Computed values

Crystal & Space group & Case & Method & Remark & Result \\
\hline
GeSiC2 & R3m & Ga substituting for Si, 1 in 7 & PBE & - & unit-cell parameter a 3.177 angstrom; lattice constant c 16.37 angstrom; change in average atomic volume 0.964 % \\
CoPt & - & (11-20) slab, t_film ≈ 8 Å, surface ∥ parent {110}_cubic, outermost Co → Ni & r2SCAN & - & electron work function 4.76 eV \\
CrSe (11-20) & P63/mmc, #194 & 5.5 Å thick film & PBEsol & not the ground state & magnetic moment per atom 1.69 μ_B/atom \\
TlBiTe2 (11-20) & R-3m, #166 & 11.2 Å thick film & PBEsol & - & theoretical band gap E_g 0.00 eV \\